Si(110):H (1 H per top Si), etch step (*Si)(*SiH)SiF2 + H2O(g) → (*SiH)SiF2(OH) + *SiH (H2O breaking the Si-Si back bond; once the site has reacted with 1 HF), in-plane cell area of 1.25 nm² by RPBE//r2SCAN+rVV10 (remark: not checked against measurements) -> adsorption energy E_ads before reaction (negative = exothermic) 0.01 eV, ΔE (separated reactants → product) -1.37 eV